* Si3Ge (P-4m2) with Al on 0.521% of the Si sites (1.9×10²⁰ cm⁻³), ordered alloy, periodic array of neutral dopants, site beside 2 Si and 2 Ge, at the undoped r2SCAN lattice, site symmetry mm2, no spin-orbit coupling: LAK on r²SCAN geometries (remark: not checked against measurements; another form is close in energy, and other methods may prefer it) valence-band shift ΔE_v relative to the undoped crystal, aligned at the host cores 0.049 eV, unfolded weight at the valence band edge E_v 91 %, percentage contribution of aluminum to the valence band maximum (VBM) 1.3 %, doping-induced conduction band edge shift (aligned at the host cores) 0.013 eV, spectral weight P_Km(k) of the conduction band edge state 99 %, Al contribution to the conduction band minimum 0.2 %
* F-43m InAs with [Pb_In] = 1.1×10²¹ cm⁻³ (6.25% of In sites), neutral dopants in a periodic supercell, lattice constants fixed at the undoped r2SCAN+rVV10 values, without SOC: TASK on r²SCAN geometries (remark: not checked against measurements; its carriers are neither clearly free nor bound) valence-band shift ΔE_v relative to the undoped crystal, aligned at the host cores -0.017 eV, unfolded weight at the valence band edge E_v 99 %, percentage contribution of lead to the valence band maximum (VBM) 1.3 %, valence-band-edge spin splitting ΔE_v (minority − majority) 0.040 eV
* ZnO:Hf (P63mc, [Hf] = 2.6×10²¹ cm⁻³, 6.25% of Zn sites), periodically repeated neutral impurity with 3m point symmetry, at the pure host's r2SCAN lattice constants, SOC not included: DFT-r2SCAN (remark: not checked against measurements; another form is close in energy, and other methods may prefer it) valence-band shift ΔE_v relative to the undoped crystal, aligned at the host cores 0.002 eV, unfolded weight at the valence band edge E_v 64 %, percentage contribution of hafnium to the valence band maximum (VBM) 0.1 %, doping-induced conduction band edge shift (aligned at the host cores) -0.160 eV, spectral weight P_Km(k) of the conduction band edge state 94 %, Hf contribution to the conduction band minimum 2.6 %
* β-phase Ga2O3 (C2/m) at a doping level of 3.2×10²¹ cm⁻³ (As substituting for 8.33% of the Ga atoms), neutral dopant in a periodic supercell, site coordinated by 6 O, undoped r2SCAN lattice parameters, C_s site symmetry, without SOC: HSE06 on r²SCAN geometries (remark: not checked against measurements) valence-band shift ΔE_v relative to the undoped crystal, aligned at the host cores -0.104 eV, unfolded weight at the valence band edge E_v 93 %, percentage contribution of arsenic to the valence band maximum (VBM) 0.1 %
* P3̅m1 HfS2 with Nb at 1.7×10²¹ cm⁻³ on 11.1% of Hf sites, layered bulk, periodic dopants (q = 0), undoped r2SCAN+rVV10 cell, w/o SOC: HSE06 on r²SCAN+rVV10 geometries (remark: not checked against measurements; its carriers are neither clearly free nor bound) valence-band shift ΔE_v relative to the undoped crystal, aligned at the host cores -0.018 eV, unfolded weight at the valence band edge E_v 100 %, percentage contribution of niobium to the valence band maximum (VBM) 0.1 %
* γ-InSe:Si (R3m) with 3.12% of In replaced by Si (5.3 × 10^20 cm^-3), 3D bulk layered phase, charge-neutral ordered dopants, site bonded to 3 Se and 1 In, upper half of its layer along z, undoped r2SCAN+rVV10 cell, 3m dopant site, no spin-orbit: LAK on r²SCAN+rVV10 geometries (remark: not checked against measurements; another form is close in energy, and other methods may prefer it) valence-band shift ΔE_v relative to the undoped crystal, aligned at the host cores -0.048 eV, unfolded weight at the valence band edge E_v 97 %, percentage contribution of silicon to the valence band maximum (VBM) 0.4 %, doping-induced conduction band edge shift (aligned at the host cores) -0.104 eV, spectral weight P_Km(k) of the conduction band edge state 95 %, Si contribution to the conduction band minimum 2.4 %
* germanium-doped GaSb (F-43m) with a dopant concentration of 2.7×10²⁰ atoms/cm³ (1.56% of the antimony replaced), neutral dopants in a periodic supercell, lattice constants fixed at the undoped r2SCAN+rVV10 values, without SOC: TASK on r²SCAN geometries (remark: not checked against measurements) valence-band shift ΔE_v relative to the undoped crystal, aligned at the host cores 0.032 eV, unfolded weight at the valence band edge E_v 99 %, percentage contribution of germanium to the valence band maximum (VBM) 1.3 %, doping-induced conduction band edge shift (aligned at the host cores) 0.004 eV, spectral weight P_Km(k) of the conduction band edge state 100 %, Ge contribution to the conduction band minimum 0.8 %
* oxygen-doped BP (F-43m) with a dopant concentration of 6.7×10²⁰ atoms/cm³ (1.56% of the phosphorus replaced), periodically repeated neutral impurity with 3m point symmetry, at the pure host's r2SCAN lattice constants, SOC not included: TASK on r²SCAN geometries (remark: not checked against measurements) valence-band shift ΔE_v relative to the undoped crystal, aligned at the host cores -0.069 eV, unfolded weight at the valence band edge E_v 86 %, percentage contribution of oxygen to the valence band maximum (VBM) 1.0 %, valence-band-edge spin splitting ΔE_v (minority − majority) 0.037 eV, doping-induced conduction band edge shift (aligned at the host cores) -0.004 eV, spectral weight P_Km(k) of the conduction band edge state 70 %
* O-site-doped In2O3 (Ia-3) with [Se]/([Se] + [O]) = 2.08% (9.5×10²⁰ cm⁻³), without spin-orbit coupling, periodic arrangement of neutral dopant atoms, undoped bulk r2SCAN cell dimensions: HSE06 on r²SCAN geometries (remark: not checked against measurements) valence-band shift ΔE_v relative to the undoped crystal, aligned at the host cores 0.004 eV, unfolded weight at the valence band edge E_v 95 %, percentage contribution of selenium to the valence band maximum (VBM) 1.5 %, doping-induced conduction band edge shift (aligned at the host cores) 0.079 eV, spectral weight P_Km(k) of the conduction band edge state 97 %, Se contribution to the conduction band minimum 1.4 %
* zinc-doped InSb (F-43m) with a dopant concentration of 9.0×10²⁰ atoms/cm³ (6.25% of the indium replaced), neutral dopants in a periodic supercell, lattice constants fixed at the undoped r2SCAN+rVV10 values, without SOC: HSE06 on r²SCAN geometries (remark: not checked against measurements) valence-band shift ΔE_v relative to the undoped crystal, aligned at the host cores 0.097 eV, unfolded weight at the valence band edge E_v 99 %, percentage contribution of zinc to the valence band maximum (VBM) 1.3 %, doping-induced conduction band edge shift (aligned at the host cores) 0.083 eV, spectral weight P_Km(k) of the conduction band edge state 99 %, Zn contribution to the conduction band minimum 2.5 %
* Zn-doped 4H-SiC (P6₃mc, 1.3×10²¹ cm⁻³, 2.78% of C sites substituted), charge-neutral periodic doping, hexagonal site bonded to 4 silicon atoms, cell fixed to the undoped r2SCAN lattice, dopant site symmetry 3m, no spin-orbit interaction: LAK on r²SCAN geometries (remark: not checked against measurements; another form is close in energy, and other methods may prefer it) valence-band shift ΔE_v relative to the undoped crystal, aligned at the host cores -0.158 eV, unfolded weight at the valence band edge E_v 78 %, percentage contribution of zinc to the valence band maximum (VBM) 0.7 %, valence-band-edge spin splitting ΔE_v (minority − majority) 0.033 eV, doping-induced conduction band edge shift (aligned at the host cores) 0.030 eV, spectral weight P_Km(k) of the conduction band edge state 92 %
* heavily doped InGaZnO4 (R3m) in which 1.4×10²¹ lead atoms per cm³ replace 11.1% of the indium atoms, ordered uncharged dopants in a crystal with separate gallium and zinc layers, r2SCAN-optimized lattice of the undoped material, spin-orbit effects ignored: HSE06 on r²SCAN geometries (remark: not checked against measurements) valence-band shift ΔE_v relative to the undoped crystal, aligned at the host cores 0.002 eV, unfolded weight at the valence band edge E_v 99 %, percentage contribution of lead to the valence band maximum (VBM) 0.1 %, valence-band-edge spin splitting ΔE_v (minority − majority) 0.013 eV
* germanium-doped GaSb (F-43m) with a dopant concentration of 5.5×10²⁰ atoms/cm³ (3.12% of the gallium replaced), neutral dopants in a periodic supercell, lattice constants fixed at the undoped r2SCAN+rVV10 values, without SOC: LAK on r²SCAN geometries (remark: not checked against measurements) valence-band shift ΔE_v relative to the undoped crystal, aligned at the host cores -0.035 eV, unfolded weight at the valence band edge E_v 100 %, percentage contribution of germanium to the valence band maximum (VBM) 0.6 %, doping-induced conduction band edge shift (aligned at the host cores) -0.104 eV, spectral weight P_Km(k) of the conduction band edge state 96 %, Ge contribution to the conduction band minimum 4.4 %
* AlN:Te (P6₃mc) with [Te] = 6.7×10²⁰ cm⁻³ (1.39% of N sites), neutral dopant superlattice, lattice fixed at the undoped r2SCAN value, C_s site, without SOC: LAK on r²SCAN geometries (remark: not checked against measurements) valence-band shift ΔE_v relative to the undoped crystal, aligned at the host cores -0.106 eV, unfolded weight at the valence band edge E_v 79 %, percentage contribution of tellurium to the valence band maximum (VBM) 2.7 %, valence-band-edge spin splitting ΔE_v (minority − majority) 0.008 eV, doping-induced conduction band edge shift (aligned at the host cores) -0.024 eV, spectral weight P_Km(k) of the conduction band edge state 79 %
* boron-doped InP (F-43m) with a dopant concentration of 3.1×10²⁰ atoms/cm³ (1.56% of the indium replaced), neutral dopants in a periodic supercell, lattice constants fixed at the undoped r2SCAN+rVV10 values, without SOC: DFT-r2SCAN (remark: not checked against measurements) valence-band shift ΔE_v relative to the undoped crystal, aligned at the host cores -0.001 eV, unfolded weight at the valence band edge E_v 97 %, percentage contribution of boron to the valence band maximum (VBM) 0.1 %, doping-induced conduction band edge shift (aligned at the host cores) -0.092 eV, spectral weight P_Km(k) of the conduction band edge state 91 %, B contribution to the conduction band minimum 1.7 %
* MgZnO2 (Pmc21) with 6.25% of the Zn sites occupied by Zr (1.3×10²¹ cm⁻³), neutral dopants arranged periodically in an ordered alloy, fixed undoped r2SCAN cell, without spin-orbit interaction: DFT-r2SCAN (remark: not checked against measurements) valence-band shift ΔE_v relative to the undoped crystal, aligned at the host cores -0.072 eV, unfolded weight at the valence band edge E_v 83 %, percentage contribution of zirconium to the valence band maximum (VBM) 0.1 %
* Zn2SnO4 (P4122) with 6.25% of the Zn sites occupied by Al (1.5×10²¹ cm⁻³), dopants: neutral and periodic, site neighbors: 6 O, lattice: undoped r2SCAN, site symmetry: 2, SOC: off: TASK on r²SCAN geometries (remark: not checked against measurements) valence-band shift ΔE_v relative to the undoped crystal, aligned at the host cores -0.092 eV, unfolded weight at the valence band edge E_v 88 %, percentage contribution of aluminum to the valence band maximum (VBM) 0.0 %, doping-induced conduction band edge shift (aligned at the host cores) -0.125 eV, spectral weight P_Km(k) of the conduction band edge state 99 %, Al contribution to the conduction band minimum 0.8 %
* F-43m GaSb with [O_Sb] = 1.1×10²¹ cm⁻³ (6.25% of Sb sites), periodic array of neutral dopants, undoped r2SCAN+rVV10 lattice, site symmetry 3m, no SOC: LAK on r²SCAN geometries (remark: not checked against measurements; another form is close in energy, and other methods may prefer it; its carriers are neither clearly free nor bound) valence-band shift ΔE_v relative to the undoped crystal, aligned at the host cores -0.196 eV, unfolded weight at the valence band edge E_v 75 %, percentage contribution of oxygen to the valence band maximum (VBM) 1.7 %
* β-Ga2O3 (C2/m) with Ta on 4.17% of the Ga sites (1.6×10²¹ cm⁻³), periodic array of neutral dopants, site beside 6 O, at the undoped r2SCAN lattice, site symmetry m, no spin-orbit coupling: HSE06 on r²SCAN geometries (remark: not checked against measurements) valence-band shift ΔE_v relative to the undoped crystal, aligned at the host cores -0.076 eV, unfolded weight at the valence band edge E_v 94 %, percentage contribution of tantalum to the valence band maximum (VBM) 0.0 %, doping-induced conduction band edge shift (aligned at the host cores) -0.099 eV, spectral weight P_Km(k) of the conduction band edge state 90 %, Ta contribution to the conduction band minimum 4.3 %
* InSb (F-43m) with C on 6.25% of the Sb sites (9.0×10²⁰ cm⁻³), periodic array of neutral dopants, at the undoped r2SCAN+rVV10 lattice, no spin-orbit coupling: TASK on r²SCAN geometries (remark: not checked against measurements) valence-band shift ΔE_v relative to the undoped crystal, aligned at the host cores 0.017 eV, unfolded weight at the valence band edge E_v 93 %, percentage contribution of carbon to the valence band maximum (VBM) 2.5 %, doping-induced conduction band edge shift (aligned at the host cores) -0.360 eV, spectral weight P_Km(k) of the conduction band edge state 87 %, C contribution to the conduction band minimum 5.1 %
* GaSb (F-43m) with Cd on 6.25% of the Ga sites (1.1×10²¹ cm⁻³), periodic array of neutral dopants, at the undoped r2SCAN+rVV10 lattice, no spin-orbit coupling: DFT-r2SCAN (remark: not checked against measurements) valence-band shift ΔE_v relative to the undoped crystal, aligned at the host cores 0.148 eV, unfolded weight at the valence band edge E_v 95 %, percentage contribution of cadmium to the valence band maximum (VBM) 2.7 %, doping-induced conduction band edge shift (aligned at the host cores) 0.126 eV, spectral weight P_Km(k) of the conduction band edge state 90 %, Cd contribution to the conduction band minimum 0.8 %